Computed values

SnPtS4 (space group P3m1), Bi_Sn center (site 1 of 2), substitution level 1/6 by MACE-MPA-0+D3(BJ) (machine-learned potential) -> substitutional energy 1.2 eV
LiB4Ge (space group Pmmm), Zn_Li center, substitution level 1/4 by DFT (PBE) -> substitutional energy 1.1 eV